Simulation summary

[CHGNet 0.3.0 (machine-learned potential)] Hg2SSe (space group P-4m2): G_VRH = 5.90 GPa, Hill-averaged Young's modulus = 16.96 GPa, second-order elastic constant C11 = 52.85 GPa, second-order elastic constant C12 = 38.01 GPa, second-order elastic constant C13 = 42.51 GPa, second-order elastic constant C33 = 48.80 GPa
[PBEsol] auricupride (AuCu₃): θ_D^el = 301.9 K; vs observed: Debye temperature 285 K (calorimetric, ordered)